When orthorhombic Hf$_3$ScN (space group Pmn2$_1$) is calculated with r2SCAN, the shear modulus G is 68.5 GPa, the Young's modulus is 173 GPa, the lateral contraction ratio ν is 0.26, the mass per unit volume is 10.6 g/cm^3, the bulk modulus is 119 GPa and the universal anisotropy index A^U is 0.55.

When orthorhombic VCu$_3$Te$_2$Se$_2$ (space group Cmm2) is calculated with r2SCAN, the shear modulus G is 22.4 GPa, the Young's modulus is 56.0 GPa, the lateral contraction ratio ν is 0.25, the mass per unit volume is 5.73 g/cm^3, the bulk modulus is 37.0 GPa and the universal anisotropy index A^U is 0.07.

When monoclinic Pt$_5$Fe$_2$ (space group C2/c) is calculated with r2SCAN, the shear modulus G is 67.7 GPa, the Young's modulus is 185 GPa, the lateral contraction ratio ν is 0.37, the mass per unit volume is 17.6 g/cm^3, the bulk modulus is 231 GPa and the universal anisotropy index A^U is 0.66.

When Hf3NiPdAuAl3 (space group P-6) is calculated with r2SCAN, the shear modulus G is 61.2 GPa, the Young's modulus is 162 GPa, the lateral contraction ratio ν is 0.33, the mass per unit volume is 10.6 g/cm^3, the bulk modulus is 154 GPa and the universal anisotropy index A^U is 3.5.

When rhombohedral Pt$_4$La$_3$ (space group R-3) is calculated with r2SCAN, the shear modulus G is 23.8 GPa, the Young's modulus is 66.1 GPa, the lateral contraction ratio ν is 0.39, the mass per unit volume is 12.2 g/cm^3, the bulk modulus is 97.1 GPa and the universal anisotropy index A^U is 0.26.

We ran r2SCAN on monoclinic Sc$_6$PtSe$_5$ (space group C2/m) and found that its shear modulus G is 49.6 GPa, its Young's modulus is 121 GPa, its lateral contraction ratio ν is 0.22, its mass per unit volume is 5.72 g/cm^3, its bulk modulus is 70.6 GPa and its universal anisotropy index A^U is 0.29.

When orthorhombic NiNbSi (space group Pnma) is calculated with r2SCAN, the shear modulus G is 104 GPa, the Young's modulus is 270 GPa, the lateral contraction ratio ν is 0.30, the mass per unit volume is 7.43 g/cm^3, the bulk modulus is 222 GPa and the universal anisotropy index A^U is 0.23.

We ran r²SCAN+rVV10 on orthorhombic BiBa$_2$As$_2$ (space group Immm) and found that its shear modulus G is 19.7 GPa, its Young's modulus is 51.6 GPa, its lateral contraction ratio ν is 0.31, its mass per unit volume is 6.69 g/cm^3, its bulk modulus is 45.1 GPa and its universal anisotropy index A^U is 1.5.

We ran r2SCAN on trigonal MgBa$_2$H$_6$ (space group P-3m1) and found that its shear modulus G is 32.9 GPa, its Young's modulus is 77.5 GPa, its lateral contraction ratio ν is 0.18, its mass per unit volume is 3.99 g/cm^3, its bulk modulus is 40.1 GPa and its universal anisotropy index A^U is 0.26.

We ran r2SCAN on orthorhombic PdBaSi$_2$ (space group Pmmn) and found that its shear modulus G is 26.9 GPa, its Young's modulus is 71.0 GPa, its lateral contraction ratio ν is 0.32, its mass per unit volume is 5.45 g/cm^3, its bulk modulus is 64.1 GPa and its universal anisotropy index A^U is 2.9.

When triclinic SnCu$_2$BaSe$_3$S (space group P1) is calculated with r²SCAN+rVV10, the shear modulus G is 18.0 GPa, the Young's modulus is 46.6 GPa, the lateral contraction ratio ν is 0.29, the mass per unit volume is 5.27 g/cm^3, the bulk modulus is 35.2 GPa and the universal anisotropy index A^U is 0.79.

When monoclinic PtLa$_4$O$_7$ (space group C2/m) is calculated with r2SCAN, the shear modulus G is 57.4 GPa, the Young's modulus is 150 GPa, the lateral contraction ratio ν is 0.30, the mass per unit volume is 7.67 g/cm^3, the bulk modulus is 119 GPa and the universal anisotropy index A^U is 1.2.